## short-circuited Pt(111)/wurtzite Al₀.₆₇Sc₀.₃₃N(0001)/Pt(111) capacitor, 8 cation planes thick, ordered alloy with zigzag chains of the rarer cation, fcc Pt strained to fit the film, abrupt single-domain model, with Ru in place of the metal of the electrode's first plane at its top interface, polarized away from the top interface, planes counted from the interface that the polarization points away from
r2SCAN+rVV10 results
remark: not checked against measurements; an electrode reconstructed
cation–anion polar displacement along the film normal in cation plane 7: 0.52 angstrom
cation–anion polar displacement along the film normal in cation plane 8: 0.58 angstrom

## a shorted capacitor of wurtzite Al0.67Sc0.33N (0001) between Mo(110) electrodes, 8 cation planes thick, ordered alloy with zigzag chains of the rarer cation, bcc Mo strained to fit the film, abrupt single-domain model, polarized from bottom to top, with one N moved from the film's outermost layer into the electrode at the top interface, one per 83 Å², neutral cell, planes counted from the interface that the polarization points away from
r2SCAN+rVV10 results
remark: not checked against measurements
cation–anion polar displacement along the film normal in cation plane 7: 0.51 angstrom
cation–anion polar displacement along the film normal in cation plane 8: 0.60 angstrom

## a shorted capacitor of wurtzite Al0.67Sc0.33N (0001) between Ti-ended TiN(111) electrodes, 8 cation planes thick, ordered alloy with zigzag chains of the rarer cation, rock-salt TiN strained to fit the film, single domain, with Mg in place of all the outermost cations at its top interface, polarized toward the top interface, planes counted from the interface that the polarization points away from
r2SCAN+rVV10 results
remark: not checked against measurements; the electrode is strained by up to 5.6%; an interface reacted
cation–anion polar displacement along the film normal in cation plane 7: 0.57 angstrom
cation–anion polar displacement along the film normal in cation plane 8: -1.37 angstrom